DFT results

As measured, Cu2HgGeS4 (I-42m) has a density of 5.5339 g/cm³ (tetragonal, low-temperature modification, X-ray density). r2SCAN meta-GGA gives stannite-type Cu2HgGeS4 a ρ_calc of 5.49 g/cm^3 and an energy above the lowest-energy combination of other phases of -2 meV/atom.
HSE06 hybrid DFT gives orthorhombic Rb2Zn3S4 (Ibam, no. 72) a calculated band gap of 3.83 eV.
r2SCAN meta-GGA gives triclinic YBi3(AsO4)4 (P1, no. 1) a ρ_calc of 6.67 g/cm^3, an energy above the lowest-energy combination of other phases of 15 meV/atom and an E_coh of 4.54 eV per atom.
Quantum ESPRESSO (PBE, equivalent core) gives the H3CO-Si-Si(NH)-OCH3 dimer configuration at ε = +1.5% a N(1s) core-electron binding energy shift of -1.21 eV and a Si 2p CLS (right atom) of 0.97 eV.
r2SCAN meta-GGA gives cubic CuPt2S4 (Fd-3m, no. 227) a magnetization M of 0.00 μB/atom.
r2SCAN meta-GGA gives orthorhombic CaRu2GeN (Cmcm, no. 63) a magnetization M of 0.00 μB/atom.
r2SCAN meta-GGA gives rhombohedral RhBO3 (R-3c, no. 167) a ρ_calc of 5.96 g/cm^3, an energy above the lowest-energy combination of other phases of -39 meV/atom and an E_coh of 5.79 eV per atom.
r2SCAN+rVV10 predicts that orthorhombic ZrPt(1 0 0) surface (Pmma, no. 51) has a surface energy γ of 2.14 J/m2.
DFT (PBE) gives the (0001) surface of CsLa2Pa2As5 (R-3m) (another cut) a surface energy γ of 0.52 J/m2.
r2SCAN (on a learned potential's structures, which DFT didn't relax again where its forces were small, with any size correction from that potential's own relaxations) gives hexagonal Be4WO7 (P6_3mc, no. 186) (ion: Cu, by: interstitial, directions: 1) a Cu interstitial migration energy Em of 2.78 eV.
r2SCAN meta-GGA predicts that hexagonal MgO (P6_3/mmc, no. 194) has a magnetization M of 0.00 μB/atom.
r2SCAN meta-GGA gives rhombohedral ThNF(0001) surface (R-3m, no. 166) a valence band maximum below the vacuum level of 4.22 eV.